Simulation summary

(NH4)2SrFe(CN)6·2H2O in C2/c, 57Fe Mössbauer spectrum / r²SCAN+rVV10 / Fe isomer shift relative to α-Fe: -0.20 mm/s / Fe Mössbauer ΔE$_Q$: -0.10 mm/s / electric field gradient V$_{zz}$ at Fe: -0.55 ×10²¹ V/m² / Fe-site field-gradient asymmetry parameter: 0.70
Ba$_6$BiSb$_2$I$_3$ in No. 12 / r²SCAN+rVV10 / barium 5p occupation number per atom: 6.0 / centre of gravity of the occupied Ba 5p states with respect to the top of the valence band: -13.41 eV / bismuth 6s occupation number per atom: 1.8 / centre of gravity of the occupied Bi 6s states with respect to the top of the valence band: -8.98 eV / bismuth 6p occupation number per atom: 5.0 / centre of gravity of the occupied Bi 6p states with respect to the top of the valence band: -0.44 eV